Simulation summary

In experiments on HfS2 (P-3m1), the band gap is 1.96 eV (n-type). Within rVV10, a Mn<sub>Hf</sub> center in 1T-hafnium(IV) sulfide (1/9 substitution) is found to have a calculated largest spacing between adjacent energy levels near the Fermi level of 0.641 eV and a calculated E<sub>LUMO</sub> − E<sub>HOMO</sub> of 0.641 eV.

CaV<sub>2</sub>O<sub>5</sub> [P2<sub>1</sub>/m, monoclinic] was studied in HSE06 hybrid DFT, where its calculated largest spacing between adjacent energy levels near the Fermi level equals 3.377 eV, its calculated E<sub>LUMO</sub> − E<sub>HOMO</sub> equals 3.377 eV and its highest spin magnetic moment among all atomic sites equals 0.774 Bohr magnetons.

Within mTASK, W substituting for Ag in AgBC4N4 [P-43m] (1 in 4) is found to have a calculated largest spacing between adjacent energy levels near the Fermi level of 1.417 eV and a calculated E<sub>LUMO</sub> − E<sub>HOMO</sub> of 0.000 eV.

Within vdW-DF-cx, P substituting for Se (site 2 of 3) in WMoSe3Te [Pmm2] (1 in 12) is found to have a calculated largest spacing between adjacent energy levels near the Fermi level of 0.404 eV and a calculated E<sub>LUMO</sub> − E<sub>HOMO</sub> of 0.000 eV.